{"formula": "CuAlSi2As4", "sg": "I-4, tetragonal", "xc": "r²SCAN with spin-orbit coupling", "r2SCAN valence-band split-off energy [eV]": 0.183, "r²SCAN spin-splitting energy ΔE at the VBM [meV]": 0.000, "VBM k-linear spin-splitting strength (r2SCAN+SOC) [eV Å]": 0.13, "relative weight of the Rashba component in the r2SCAN valence-band-edge spin texture [%]": 0.00, "r2SCAN share of the spin texture along one axis near the VBM [%]": 50}
{"formula": "ZnBe3Se4", "sg": "I-42m", "xc": "r²SCAN with spin-orbit coupling", "r2SCAN valence-band split-off energy [eV]": 0.411, "r²SCAN spin-splitting energy ΔE at the VBM [meV]": 0.000, "VBM k-linear spin-splitting strength (r2SCAN+SOC) [eV Å]": 0.00, "relative weight of the Rashba component in the r2SCAN valence-band-edge spin texture [%]": 0.00, "spin splitting at the bottom of the conduction band with the r2SCAN meta-GGA [meV]": 0.000}
{"formula": "ordered Hg0.5Cd0.5SiAs2", "sg": "I-4, tetragonal", "xc": "r²SCAN with spin-orbit coupling", "r2SCAN valence-band split-off energy [eV]": 0.312, "r²SCAN spin-splitting energy ΔE at the VBM [meV]": 7, "VBM k-linear spin-splitting strength (r2SCAN+SOC) [eV Å]": 0.33, "relative weight of the Rashba component in the r2SCAN valence-band-edge spin texture [%]": 0.00, "r2SCAN share of the spin texture along one axis near the VBM [%]": 50}